Formula & Case & Method & Remark & Result \\
\hline
elemental silicon & interstitial Pt atom ($\mathrm{Pt_{i}}$), uncharged & r2SCAN & - & interatomic separation r(Pt-Si) for the 6 Si atoms closest to Pt 2.40 Å \\
H interstitial near the Si(110) interface with SiO$_{2}$ & 2.2 Å into Si from interface 1, 2 Si bonds at q = +1, 1 Si bonds at q = -1 & r2SCAN & one site in one model; a metastable level in HSE06; the same calculation in HSE06 missed its lab check & thermodynamic charge-state transition energy (0/-1) from the top of the silicon valence band 0.49 eV \\
otherwise H-covered 4H-SiC(11-20) & reaction CH3* → CH2* + H* (decomposition of an adsorbed fragment; the group's H moves to a surface C atom that is bonded to its site) at two bonded surface atoms (Si-CH3 and bare C), 1.07 nm² cell & r2SCAN+rVV10 & this method missed its lab check on barriers & forward reaction barrier, E$_{a}$,fwd 1.91 eV; barrier for the reverse reaction 1.89 eV \\
gas-phase dissociative ionization e⁻ + NiCl2(OMe2) → NiCl2⁺ + Me2O + 2 e⁻ & - & ωB97M-V//ωB97X-D3(BJ) & not checked against measurements; a ground state's spin is unsure; spin-contaminated & thermochemical threshold E$_{th}$(0 K) 12.29 eV \\